Task: estimate the DFT-r2SCAN result for NaFe2Ni3 [P6/mmm].
Answer: magnetic moment 1.32 μB per atom

Task: estimate the DFT-PBE result for Fe5CoSn2 [Amm2].
Answer: volume 13.9 Å³ per atom